Computed values

r2SCAN+rVV10 run on phosphosilicate glass with one P to eight Si (modelled as Si32P4O74), reaction Si-O + H2O → Si-OH + H-O of one molecule with one Si-O bond, at one 1.6 Å bond picked as typical, with the attacked Si bonded to 4 O, and the leaving O to 2 Si at an angle of 161° to the bond, with the molecule beside it, before it reacts (remark: the glass is a bond-switching model) finished: Si–O distance for the scissile bond (attacked to departing atom) = 1.60 angstrom, internuclear distance r between the attacked silicon and the oxygen of the attacking molecule = 3.20 angstrom, O–H distance (O from the molecule, H the transferred atom) = 0.97 angstrom, O(leaving)–H(transferred) distance = 3.11 angstrom
r2SCAN+rVV10 run on organosilicate glass (SiCOH) with 25% of its bridges as Si-CH2-Si (Si32C16O48H32 model), reaction Si-O + H2O → Si-OH + H-O of one molecule with one Si-O bond, at one 1.63 Å bond picked for a low transition state, with the attacked Si bonded to 3 O and 1 C, and the leaving O to 2 Si at an angle of 138° to the bond, in the product (remark: the glass is a bond-switching model) finished: Si–O distance for the scissile bond (attacked to departing atom) = 3.61 angstrom, internuclear distance r between the attacked silicon and the oxygen of the attacking molecule = 1.63 angstrom, O–H distance (O from the molecule, H the transferred atom) = 1.60 angstrom, O(leaving)–H(transferred) distance = 0.98 angstrom
r2SCAN+rVV10 run on amorphous porous organosilicate (SiCOH) with a 2:3 molar ratio of methyl groups to silicon (Si27C18O45H54 structural model), reaction Si-O + HCl → Si-Cl + H-O of one molecule with one Si-O bond, at one 1.64 Å bond picked for a low transition state, with the attacked Si bonded to 3 O and 1 C, and the leaving O to 2 Si at an angle of 133° to the bond, at the transition state (remark: the glass is a bond-switching model; a higher saddle may lie on the way) finished: Si–O distance for the scissile bond (attacked to departing atom) = 1.83 angstrom, internuclear distance r between the attacked silicon and the chlorine of the attacking molecule = 2.43 angstrom, Cl–H distance (Cl from the molecule, H the transferred atom) = 2.00 angstrom, O(leaving)–H(transferred) distance = 1.00 angstrom
r2SCAN+rVV10 run on normal-density amorphous SiO2 generated by bond switching, reaction Si-O + H2O → Si-OH + H-O of one molecule with one Si-O bond, at one 1.63 Å bond picked for a low transition state, with the attacked Si bonded to 4 O, and the leaving O to 2 Si at an angle of 130° to the bond, with the molecule beside it, before it reacts (remark: the glass is a bond-switching model) finished: Si–O distance for the scissile bond (attacked to departing atom) = 1.67 angstrom, internuclear distance r between the attacked silicon and the oxygen of the attacking molecule = 1.99 angstrom, O–H distance (O from the molecule, H the transferred atom) = 0.98 angstrom, O(leaving)–H(transferred) distance = 2.25 angstrom
r2SCAN+rVV10 run on methylated silica glass (SiCOH) with equal numbers of methyl groups and Si atoms (simulation cell Si22C22O33H66), reaction Si-O + NH3 → Si-NH2 + H-O of one molecule with one Si-O bond, at one 1.63 Å bond picked for a low transition state, with the attacked Si bonded to 3 O and 1 C, and the leaving O to 2 Si at an angle of 140° to the bond, at the transition state (remark: the glass is a bond-switching model) finished: Si–O distance for the scissile bond (attacked to departing atom) = 2.56 angstrom, internuclear distance r between the attacked silicon and the nitrogen of the attacking molecule = 1.84 angstrom, N–H distance (N from the molecule, H the transferred atom) = 1.04 angstrom, O(leaving)–H(transferred) distance = 1.78 angstrom